r2SCAN and r2SCAN+rVV10 gives MgTe (R3m) (remark: signs depend on the cell's orientation) an electronic term of the EO tensor element r33 of -1.65 pm/V, an electronic term of the EO tensor element r51 of 0.85 pm/V, an electronic term of the EO tensor element r13 of 0.86 pm/V and an electronic term of the EO tensor element r22 of -0.47 pm/V.
r²SCAN gives N₁₁Pr₃Si₆ (P4bm) (remark: signs depend on the cell's orientation) an electronic term of the EO tensor element r13 of -0.59 pm/V, an electronic term of the EO tensor element r33 of 0.65 pm/V and an electronic term of the EO tensor element r51 of -0.63 pm/V.
r²SCAN predicts that LaTiTaO6 (C2) (remark: signs depend on the cell's orientation) has an electronic term of the EO tensor element r43 of -0.32 pm/V, an electronic term of the EO tensor element r12 of -0.10 pm/V, an electronic term of the EO tensor element r32 of -0.32 pm/V, an electronic term of the EO tensor element r52 of 0.12 pm/V, an electronic term of the EO tensor element r41 of 0.13 pm/V and an electronic term of the EO tensor element r22 of 0.21 pm/V.
r²SCAN gives O₅Ta₂ (Cm) (remark: signs depend on the cell's orientation) an electronic term of the EO tensor element r33 of -0.45 pm/V, an electronic term of the EO tensor element r11 of -0.25 pm/V, an electronic term of the EO tensor element r51 of -0.23 pm/V, an electronic term of the EO tensor element r62 of -0.01 pm/V, an electronic term of the EO tensor element r13 of -0.22 pm/V and an electronic term of the EO tensor element r21 of 0.00 pm/V.
r²SCAN gives AgSSeY (P2₁) (remark: signs depend on the cell's orientation) an electronic term of the EO tensor element r22 of 0.80 pm/V, an electronic term of the EO tensor element r61 of -0.56 pm/V, an electronic term of the EO tensor element r43 of 0.23 pm/V, an electronic term of the EO tensor element r52 of -0.16 pm/V, an electronic term of the EO tensor element r63 of -0.16 pm/V and an electronic term of the EO tensor element r32 of 0.23 pm/V.
r²SCAN gives AgGaS₃Zn (Cm) (remark: signs depend on the cell's orientation) an electronic term of the EO tensor element r11 of 2.57 pm/V, an electronic term of the EO tensor element r33 of -2.08 pm/V, an electronic term of the EO tensor element r31 of -1.36 pm/V, an electronic term of the EO tensor element r53 of -1.37 pm/V, an electronic term of the EO tensor element r51 of -0.90 pm/V and an electronic term of the EO tensor element r13 of -0.93 pm/V.
r²SCAN predicts that CaGeO₆Se (P312) (remark: signs depend on the cell's orientation) has an electronic term of the EO tensor element r22 of 0.39 pm/V and an electronic term of the EO tensor element r41 of 0.00 pm/V.
r²SCAN gives CaIn₂O₆Sn (R3) (remark: signs depend on the cell's orientation) an electronic term of the EO tensor element r33 of 0.37 pm/V, an electronic term of the EO tensor element r13 of 0.15 pm/V, an electronic term of the EO tensor element r11 of -0.27 pm/V, an electronic term of the EO tensor element r51 of 0.16 pm/V, an electronic term of the EO tensor element r41 of 0.00 pm/V and an electronic term of the EO tensor element r22 of -0.06 pm/V.